- clean β-Si₃N₄(0001) surface, surface N atom (bonded to 2 Si, and to Zr of the adsorbate; 0.2 Å below the adsorbate-free surface's top heavy atom; one of 3 alike) beside intact adsorbed Zr(NEtMe)4, coverage = 0.67/nm2: PBEsol ΔSCF on r2SCAN+rVV10 geometries (remark: its lab check passed, but had no case like this; the surface is metastable, as it has a lower form; partly dissociated, with a bond stretched by over 18%) N 1s binding energy (referenced to the vacuum level of the adsorbate-free surface, calibrated to one measured line) 402.10 eV, XPS chemical shift of N 1s from the substrate component -0.71 eV